{"formula": "O1-NiO2", "sg": "P-3m1", "case": "(0001) surface, no spin", "xc": "r2SCAN+U+rVV10", "surface formation energy [J/m2]": 0.20}
{"formula": "rutile-type CrO2(201) surface", "xc": "r2SCAN meta-GGA", "surface formation energy [J/m2]": 1.16}
{"formula": "Cs4BiSb3(100) surface", "sg": "P21, monoclinic", "xc": "r2SCAN meta-GGA", "surface formation energy [J/m2]": 0.16}
{"formula": "Cs2TeSeS", "sg": "Cc", "case": "(11-1) surface", "xc": "r2SCAN+rVV10", "surface formation energy [J/m2]": 0.28}
{"formula": "YMnCo4", "sg": "I-4m2", "case": "(001) surface", "xc": "r2SCAN meta-GGA", "surface formation energy [J/m2]": 1.99}
{"formula": "PtGa(011) surface", "sg": "Pnma, orthorhombic", "xc": "r2SCAN meta-GGA", "surface formation energy [J/m2]": 1.07}
{"formula": "Sn5TeS4(010) surface", "sg": "Cc, monoclinic", "xc": "r2SCAN meta-GGA", "surface formation energy [J/m2]": 0.10}
{"formula": "GaAsO4(011) surface", "sg": "P21/c, monoclinic", "xc": "r2SCAN meta-GGA", "surface formation energy [J/m2]": 0.92}
{"formula": "Co2P(110) surface", "sg": "Fm-3m, cubic", "case": "non-spin-polarized", "xc": "r2SCAN meta-GGA", "surface formation energy [J/m2]": 2.31}
{"formula": "TlAsO3", "sg": "P21/c", "case": "(10-1) surface", "xc": "r2SCAN meta-GGA", "surface formation energy [J/m2]": 0.17}
{"formula": "AlGe2Si2As(11-21) surface", "sg": "P3m1, trigonal", "xc": "r2SCAN meta-GGA", "remark": "may be polar", "surface formation energy [J/m2]": 1.20}
{"formula": "LiScAl2(221) surface", "sg": "P4/mmm, tetragonal", "xc": "r2SCAN+rVV10", "surface formation energy [J/m2]": 1.30}